Computed values

According to r²SCAN, Mg4Pd2Ga5 (space group No. 10) has an ε2^inter(3 eV) of 9.3 and an ε2^inter(5 eV) of 3.7.
According to r2SCAN+rVV10, Pa2PI2 (space group No. 164) has an ε2^inter(3 eV) of 5.2 and an ε2^inter(5 eV) of 6.7.
According to r²SCAN, CaPtCd (space group No. 62) has an ε2^inter(0.5 eV) of 43, an ε2^inter(0.75 eV) of 39, an ε2^inter(1 eV) of 27, an ε2^inter(1.25 eV) of 21, an ε2^inter(1.5 eV) of 17 and an ε2^inter(2 eV) of 15.
According to r²SCAN, La2PtCu3As4 (space group No. 115) has an ε2^inter(3 eV) of 13 and an ε2^inter(5 eV) of 8.4.
At the r²SCAN level, Sc3Ni2Al (space group P4/mmm) shows an ε2^inter(0.5 eV) of 46, an ε2^inter(0.75 eV) of 24, an ε2^inter(1 eV) of 17, an ε2^inter(1.25 eV) of 14, an ε2^inter(1.5 eV) of 13 and an ε2^inter(2 eV) of 12.
At the r2SCAN+rVV10 level, SrRhPdBi2 (space group P21/m) shows an ε2^inter(0.5 eV) of 57, an ε2^inter(0.75 eV) of 39, an ε2^inter(1 eV) of 32, an ε2^inter(1.25 eV) of 24, an ε2^inter(1.5 eV) of 16 and an ε2^inter(2 eV) of 7.7.
According to r2SCAN+U, Sr4Ti3TaO12 (space group No. 229) has an ε2^inter(3 eV) of 0.01 and an ε2^inter(5 eV) of 4.2.
According to r²SCAN, Ca3Y5Se8 (space group No. 166) has an ε2^inter(3 eV) of 0.89 and an ε2^inter(5 eV) of 5.9.
According to r²SCAN, PtAl4B (space group I41/amd) has an ε2^inter(0.5 eV) of 40, an ε2^inter(0.75 eV) of 12, an ε2^inter(1 eV) of 7.5, an ε2^inter(1.25 eV) of 7.3, an ε2^inter(1.5 eV) of 11 and an ε2^inter(2 eV) of 10.
At the r²SCAN level, LaPd6Sn4 (space group No. 187) shows an ε2^inter(3 eV) of 10 and an ε2^inter(5 eV) of 7.1.
According to r²SCAN, TmOsB4 (space group No. 55) has an ε2^inter(0.5 eV) of 34, an ε2^inter(0.75 eV) of 24, an ε2^inter(1 eV) of 18, an ε2^inter(1.25 eV) of 17, an ε2^inter(1.5 eV) of 14 and an ε2^inter(2 eV) of 11.
According to r²SCAN, YScW2C3 (space group No. 8) has an ε2^inter(0.5 eV) of 47, an ε2^inter(0.75 eV) of 41, an ε2^inter(1 eV) of 37, an ε2^inter(1.25 eV) of 29, an ε2^inter(1.5 eV) of 23 and an ε2^inter(2 eV) of 14.
According to r²SCAN, Ti5Co2 (space group No. 15) has an ε2^inter(0.5 eV) of 58, an ε2^inter(0.75 eV) of 53, an ε2^inter(1 eV) of 43, an ε2^inter(1.25 eV) of 37, an ε2^inter(1.5 eV) of 35 and an ε2^inter(2 eV) of 25.
At the r²SCAN level, CoPtGa2 (space group No. 123) shows an ε2^inter(3 eV) of 11 and an ε2^inter(5 eV) of 8.6.
At the r2SCAN+rVV10 level, Ca3LaSe4 (space group I4/mmm) shows an ε2^inter(3 eV) of 0.23 and an ε2^inter(5 eV) of 7.4.
According to r²SCAN, LaMgSn2 (space group No. 123) has an ε2^inter(0.5 eV) of 62, an ε2^inter(0.75 eV) of 46, an ε2^inter(1 eV) of 29, an ε2^inter(1.25 eV) of 22, an ε2^inter(1.5 eV) of 16 and an ε2^inter(2 eV) of 13.